[WC] hexagonal HfRhGe (space group P6̄2m) (remark: doubtful: it includes the strain energy of another functional's geometry): ΔHf = -0.89 eV per atom
[MS2] orthorhombic HfVSe₄ (space group Cmmm) (remark: doubtful: it includes the strain energy of another functional's geometry): ΔHf = -0.88 eV per atom
[PET-OMat-S (machine-learned potential)] Fe4Co3Pt (space group P4/mmm): ΔHf = -0.06 eV per atom
[PBEsol] orthorhombic KScTi₂O₆ (space group Amm2): ΔHf = -3.00 eV per atom
[revPBE] rhombohedral Ge₃Pb₃C₂ (space group R3m): ΔHf = 0.62 eV per atom
[RPBE] orthorhombic BaPbTi₂O₆ (space group Amm2): ΔHf = -2.55 eV per atom
[PBE] trigonal GeSiCSn (space group P3m1) (remark: doubtful: it includes the strain energy of another functional's geometry): ΔHf = 0.51 eV per atom
[PBE] trigonal CuZn₅Te₆ (space group P3m1): ΔHf = -0.37 eV per atom